Computed values

Within rev-vdW-DF2, atomic H on the (110) facet of NiAl terminated by both Al and Ni, precovered with 4.3 N(CH3)2 per square nanometre (slab area 0.94 × 10⁻¹⁴ cm² per cell) is found to have a closest H(ads)–Ni(surf) contact of 1.66 angstrom and a closest H(ads)–Al(surf) contact of 2.03 angstrom.
Within rev-vdW-DF2, H2* on NiSi2(111) (Si-terminated) with 13.0 Ni per nm² pre-adsorbed (slab area 1.15 × 10⁻¹⁴ cm² per cell) is found to have a closest H(ads)–Ni(surf) contact of 1.64 angstrom and a hydrogen–hydrogen bond length in the adsorbate of 0.84 angstrom.